Task: estimate the r2SCAN+rVV10 result for pyridine adsorbed on bare Ni(100) (coverage 1.04 per nm², intact).
Answer: shortest bond from adsorbate C to surface Ni 2.00 Å, shortest bond from adsorbate N to surface Ni 1.92 Å, largest change in C-C bond length on adsorption 0.055 Å and largest change in C-N bond length on adsorption 0.048 Å

Task: estimate the result of a mean-field microkinetic model on rev-vdW-DF2 (worse than guessing on published processes) for thermal ALD of Ru on Ru(10-11) from Ru(acac)3, then N2H4 (doses: 10 Pa for 2 s then 100 Pa for 10 s, with 5 s purges, acac: acetylacetonate) (remark: this model missed its lab check; the precursor already loosens a ligand as it lands; the model has no sink for the precursor's carbon, so any that stays limits growth; rests on which adsorbates are assumed to crowd each other; the precursor may go on decomposing, so the real window may end far lower; the film may be impure).
Answer: lowest temperature of the ALD window (scanned from 50 to 400 °C) 325 °C

Q: What does PBEsol on r2SCAN geometries give for normal-density amorphous SiO2 prepared by bond switching with a single Ag interstitial (most stable site in each amorphous cell, cell-averaged) (remark: not checked against measurements; the glass is a bond-switching model; inside a band)?
A: The transition level above valence band (+2/+1) is -0.81 eV.

Q: What does DD-PBE0 on r2SCAN geometries give for Mn_i in amorphous HfSiO4 (εF = Eg/2, referenced to the VBM) (remark: not checked against measurements; a learned potential made the glass)?
A: The most stable charge state is 2 e.

Q: What does DFT-LDA give for rutile TiO2–ZrO2 with (101) superlattice ordering (P21/c, 2:2 cation planes per period, zero-stress geometry, ideal rutile frame, monodomain, fixed strain, 0 K) (remark: the same calculation in r2SCAN+rVV10 missed its lab check; undoped rutile TiO2 comes out much too soft)?
A: The lowest principal static permittivity is 54.1, the middle principal static permittivity is 69.8 and the highest principal static permittivity is 98.1.

Q: What does optB88-vdW on rev-vdW-DF2 geometries give for an ordered monolayer of the thiol C10H5F17S (R-SH → RS* + ½ H2, R = 1H,1H,2H,2H-perfluorodecyl) on (0001) face of bare rhenium (coverage 3.05 molecules nm⁻², 1 per surface cell) (remark: not checked against measurements; noisy by about 0.05 eV)?
A: The work function of the uncoated surface is 5.25 eV.

Q: What does HSE06 ΔSCF on r2SCAN geometries give for the hydrogen–hydrogen complex (H_{i}–H_{i}) in alpha-quartz GeO2 (#152) (charge 0, atom: Ge with 4 O at 1.74 to 1.75 Å, 3.4 Å from the defect) (remark: such values missed their lab check)?
A: The core-level Ge 2p binding-energy shift (relative to the perfect crystal) is -0.04 eV.

Q: What does r2SCAN-D4//rev-vdW-DF2 give for the sublimation 1/2 Nb2(C3H9NSi)2(NMe2)6(s) → NbC9H27N4Si(g) (C3H9NSi has SMILES C[Si](C)(C)[N-2]) (molecular solid in P-1, primitive cell of 6 formula units, assumed to pack like the corresponding tantalum compound) (remark: the same calculation in rev-vdW-DF2 missed its lab check on differences between like compounds)?
A: The static sublimation energy (no vibrations) is 110.0 kJ/mol and the sublimation enthalpy at 298 K (estimated as the static energy minus 2RT) is 105.1 kJ/mol.

Task: estimate the hybrid DFT (HSE06) result for N substituting for O near the a-HfO2/a-InGaZn4O7 interface (at a depth of 1.7 Å in amorphous HfO2 from interface 2, 3-fold coordinated by Hf) (remark: one site in one model; includes a wider rearrangement of the stack; not converged with the cell's size; this method missed its lab check; includes rebonding).
Answer: mass-weighted displacement ΔQ between the charge states (+5/-1) 44.2 amu^½ Å

Q: What does DFT (r2SCAN) give for an In atom (bonded to 5 O; 3.62 Å from the defect) at an O vacancy (charge +2; the missing O was bonded to 2 Ga and 2 Zn; nearest metals Ga at 2.1 Å, Zn at 2.2 Å, Zn at 2.5 Å, Ga at 2.6 Å and Ga at 3.4 Å) in amorphous oxide with a metal composition of In:Ga:Zn = 1:2:1 (remark: not checked against measurements; a learned potential made the glass; without the cell's charged background, about 0.2 eV higher per unit of positive charge; with the core hole its sign may differ)?
A: The initial-state In 1s binding-energy shift (relative to its element's mean in the defect-free film) is 0.46 eV and the initial-state In 1s binding-energy shift (relative to the same atom without the defect) is 0.06 eV.

Task: estimate the r2SCAN on HSE06 geometries result for the boron–magnesium complex (BSi–MgSi) in beta-Si3N4 (charge 0, spin 1/2, about C1 symmetry, nucleus: N with 2 Si at 1.63 to 1.66 Å and 1 Mg at 1.95 Å, 2.63 Å from the atom with the most spin).
Answer: quadrupole coupling eQVzz/h of ¹⁴N 1.26 MHz and net spin on the atom (in its Voronoi cell) 0.055 electrons

Q: What does HSE06-D3(BJ)//r2SCAN+rVV10 give for the reaction O-H* + SnCl4 → O-SnCl3* + HCl (first ligand exchange) on ZnO(0001) (wurtzite, hydroxylated, 5.6 bridging OH per nm²) (lateral cell size 1.08 nm²) (remark: not checked against measurements; other bonds change too; the polar slab has an unscreened field)?
A: The adsorption energy before reaction (negative if bound) is -3.15 eV, the reaction energy (from the separated reactants to the separated products) is -1.47 eV, the reaction energy (from the separated reactants to the adsorbed products, before desorption) is -2.11 eV and the desorption energy of the gaseous product is 0.64 eV.

Task: estimate the LC-ωPBE-D3(BJ)/SMD//B3LYP-D4 result for the oxidation of the Ge–Si bond in SiGe (modeled by the cluster GeH2(OH)-SiH3) by H2O2 combined with HF in aqueous solution (3 extra waters included explicitly, relative to the preassociated etchant at 1 M, multistep oxidation path) (remark: this method missed its lab check; no saddle was found, so a constrained structure stands in for it).
Answer: Gibbs energy of the first transition state relative to the separated reactants (Si-F forms, 25 °C) 71.7 kJ/mol

Task: estimate the r2SCAN ΔSCF result for a hydroxyl's O at interstitial H (charge +1) in amorphous Ga-Zn oxide (Ga:Zn = 1:1) (remark: a learned potential made the glass; some sites include a lasting rearrangement of the glass).
Answer: scatter (1σ) of the core-level O 1s binding-energy shift (over 32 sites) 0.35 eV

Q: What does HSE06 ΔSCF on r2SCAN geometries give for Ga on Si's site next to interstitial H in 4H-SiC (P63mc) (4H polytype, charge 0, on the Si site with 4 C at 1.89 to 1.90 Å, atom: C with 1 H at 1.10 Å and 3 Si at 1.87 to 1.89 Å, 1.1 Å from the defect) (remark: such values missed their lab check; it made C-H's shift too negative)?
A: The core-level C 1s binding-energy shift (relative to the same site in the perfect crystal) is 0.55 eV and the core-level C 1s binding-energy shift (relative to the mean over C's sites in the perfect crystal) is 0.58 eV.

Task: estimate the PBE0-D3(BJ)//ωB97X-D3(BJ) result for the gas-phase protolysis Sn(CH3)2Cl2 + HCl → Sn(CH3)Cl3 + CH4 (remark: the same calculation in ωB97M-V missed its lab check on activation energies).
Answer: activation enthalpy at 298 K (from separated reactants, singlet path) 100.2 kJ/mol